First-principles data

compound	symmetry	functional	result
Mn3BN	No. 63	DFT (r2SCAN)	magnetization M 0.00 Bohr magnetons per atom
Be3WO6	No. 146	DFT (r2SCAN)	formation energy per atom -2.52 eV per atom